Calculated properties

* MgZnO₂ (R-3m): DFT (LDA) formation energy -2.42 eV per atom
* LiDy₄ReCd₂ (R-3m): SevenNet-l3i5 (machine-learned potential) formation energy -0.08 eV per atom
* HfMoN₂ (P-3m1), P-3m1 order with 8% unlike pairs: DFT (LDA) (remark: doubtful: it includes the strain energy of another functional's geometry) formation energy -1.25 eV per atom
* Li₁₈Pb₅Si₃ (P3m1): DFT-r2SCAN (remark: doubtful: it includes the strain energy of another functional's geometry) formation energy -0.28 eV per atom
* YNi₄Al₈ (I4/mmm): DFT-PBEsol (remark: doubtful: it includes the strain energy of another functional's geometry) formation energy -0.61 eV per atom
* PbHfO₃ (P4mm): AM05 (remark: doubtful: it includes the strain energy of another functional's geometry) formation energy -2.52 eV per atom
* VNbS4 (P-6m2): DFT (LDA) (remark: doubtful: it includes the strain energy of another functional's geometry) formation energy -1.13 eV per atom
* AgSnFe₂F₉ (C2/c): PBE+U formation energy -2.42 eV per atom